{"compound": "Rb5Cl4I", "space_group": "I4/mmm", "system": "(110) surface, 10.1 Å film", "method": "r2SCAN+rVV10", "remark": "doubtful: it includes the strain energy of another functional's geometry", "surface energy σ [J/m^2]": 0.14}
{"compound": "BaPdCl4", "space_group": "Pbcn", "method": "HSE12s", "theoretical widest band gap in the vicinity of the Fermi level [eV]": 3.530, "theoretical E_LUMO − E_HOMO [eV]": 3.530}
{"compound": "Nb2W5", "space_group": "R-3m", "system": "(0001) surface, 6.4 Å film", "method": "r2SCAN+SOC", "work function [eV]": 4.27}
{"compound": "tetragonal ZnPt₆W", "space_group": "P4/mmm", "system": "neutral He interstitial defect (Heᵢ), 32-atom cell, from the pure elements", "method": "r2SCAN+SOC", "remark": "doubtful: it includes the strain energy of another functional's geometry", "energy of formation [eV]": 4.41}
{"compound": "tetragonal AuPd₂Cr", "space_group": "P4/mmm", "method": "r2SCAN", "DOS within ~0.4 eV of E_F [states/eV per atom]": 0.856, "spin polarization near E_F [%]": 58.27, "largest on-site spin moment [Bohr magnetons]": 3.640}
{"compound": "rhombohedral Ni₃PtSc₄", "space_group": "R3̄m", "system": "(112̄0) surface plane, 6.7 Å film", "method": "r2SCAN", "remark": "doubtful", "DOS within ~0.2 eV of E_F [states/eV per atom]": 0.743}
{"compound": "tetragonal AgPd₁₄Mn", "space_group": "P4/mmm", "method": "PBEsol", "DOS within ~0.4 eV of E_F [states/eV per atom]": 1.395, "spin polarization near E_F [%]": 5.81, "largest on-site spin moment [Bohr magnetons]": 3.956}
{"compound": "orthorhombic RuW₅Ta₆", "space_group": "Immm", "system": "neutral antisite Ru on the W sublattice (Ru(W)) (site 3 of 3), 24-atom cell, from the pure elements", "method": "LDA", "remark": "doubtful: it includes the strain energy of another functional's geometry", "energy of formation [eV]": -0.58}
{"compound": "monoclinic SnZrS₃Se", "space_group": "C2/m", "system": "In at the Sn position (In(Sn)) (next to 4 S and 2 Se), 1 in 4", "method": "mBEEF", "remark": "doubtful: it includes the strain energy of another functional's geometry", "substitution energy [eV]": 0.52}
{"compound": "monoclinic ordered AlAs₀.₇₅Sb₀.₂₅", "space_group": "Cm", "system": "S at the As position (S(As)) (site 3 of 4), 1 in 12", "method": "MACE-MPA-0 (machine-learned potential)", "substitution energy [eV]": -0.36}
{"compound": "TiMnO4", "space_group": "Cccm", "system": "neutral Ti vacancy, 36-atom cell, from the pure elements", "method": "HSE06", "remark": "doubtful: it includes the strain energy of another functional's geometry", "energy of formation [eV]": 16.17}
{"compound": "orthorhombic SnS", "space_group": "Pnma", "system": "Ni at the Sn position (Ni(Sn)), 1 in 16", "method": "r2SCAN", "substitution energy [eV]": 1.03}